{"compound": "tetragonal Rb2Sc2P2S", "space_group": "I4/mmm, No. 139", "method": "PET-MAD-S 1.6 (machine-learned potential)", "elastic constant C44 [GPa]": 9.23, "Poisson's ratio (Hill average)": 0.229, "longitudinal speed of sound in a polycrystal [km/s]": 4.530, "transverse speed of sound in a polycrystal [km/s]": 2.687, "elastic Debye temperature [K]": 290.7}
{"compound": "tetragonal Al7N2P5", "space_group": "I-4m2, No. 119", "method": "SG4", "energy of formation [eV per atom]": -0.6}
{"compound": "rhombohedral MgCdSeTe", "space_group": "R3m, No. 160", "system": "(10-10) biaxial strain, ε = +2%", "method": "DFT-HSE06", "computed smallest direct gap [eV]": 1.586, "energy relative to the unstrained cell [meV/atom]": 4.813, "mean in-plane stress, positive in tension [GPa]": 1.306}
{"compound": "trigonal Pt5S8Se2", "space_group": "P-3m1, No. 164", "system": "uniaxially strained by +2% along [1-100]", "method": "r2SCAN+D3(BJ)", "volume [Å³ per atom]": 19}